First-principles data

TiFe2Co2Ni (P4/nmm) / r²SCAN / magnetic moment 0.08 Bohr magnetons per atom
ZnTaN₂ (P3m1) / r²SCAN / magnetic moment 0.00 Bohr magnetons per atom
Mo3Ge2Si4 (P4/nmm) / r²SCAN / magnetic moment 0.00 Bohr magnetons per atom
LiNbSeS (P63mc) / r2SCAN+rVV10 / magnetic moment 0.00 Bohr magnetons per atom
Hf₅FeSb₂ (I4/mcm) / r²SCAN / magnetic moment 0.32 Bohr magnetons per atom
NaZrNTe (P4/nmm) / HSEsol / magnetic moment 0.00 Bohr magnetons per atom
VRe₄B₃ (I4/mcm) / r²SCAN / magnetic moment 0.00 Bohr magnetons per atom
γ-Ca₂SiO₄ / HSE / magnetic moment 0.00 Bohr magnetons per atom
RbAgTe (P4/nmm) / HSE06+D3 / magnetic moment 0.00 Bohr magnetons per atom
Sc₂HfO₅ (P1̄) / r²SCAN / magnetic moment 0.00 Bohr magnetons per atom
Ti₂Ru₃Sb₂ (R3m) / r²SCAN / magnetic moment 0.00 Bohr magnetons per atom
ScRu₃Al₂ (P3̄m1) / r²SCAN (remark: the magnetic order is undecided) / magnetic moment 0.07 Bohr magnetons per atom